1. MgCr7O12 [Im-3, No. 204]: PBE+U volume 10 Å³ per atom
2. Cu2InGaO4 [P-3m1, No. 164], 6 GPa: DFT (PBEsol) lattice constant a 3.079 Å, lattice constant c 11.51 Å, density 6.603 g/cm³, mean distance to the nearest neighbour 1.881 Å, shortest distance from Ga to its first shell of neighbours 2.018 Å, longest distance from Ga to its first shell of neighbours 2.018 Å
3. Ir4ZnAlB4 [C2/m]: DFT (PBE) (remark: doubtful: it includes the strain energy of another functional's geometry) formation energy -0.4 eV per atom
4. Sc2InGaO6 [R3, No. 146]: SevenNet-l3i5 (machine-learned potential) formation energy -2.6 eV per atom